| Compound | Symmetry | System | Theory | Strain along the (001) plane normal [%] |
|---|---|---|---|---|
| Ni1 Os2 Pd1 Sn4 Ta4 | I-4, No. 82 | biaxial ε$_{∥}$ = +3%, (001) plane | HSE06 | -2.525 |
| ordered Sn$_{0.5}$Ge$_{1.5}$Pb$_{3}$ | I-4m2, No. 119 | biaxial ε$_{∥}$ = -1.5%, (001) plane | r2SCAN | 1.740 |
| Ag1 Cr1 Zr2 | P4/mmm, No. 123 | biaxial ε$_{∥}$ = -1%, (001) plane | r2SCAN | 1.522 |
| Mo2Al3 | I4/mmm | +2.4% biaxial strain in the (001) plane | r2SCAN | -1.774 |